{"compound": "Na2Mg3F8", "space_group": "C2/m", "method": "DFT-r2SCAN", "total magnetic moment per atom [μB/atom]": 0.00}